DFT results

crystal  space group  case  theory  remark  highest optical phonon frequency at Γ [1/cm]
TaWS3Te  P3m1  uniaxial [1-100] strain of +3%, laterally clamped  rVV10  without LO-TO splitting  371
NaC2S2  C2/m  -  DFT-r2SCAN  without LO-TO splitting  1483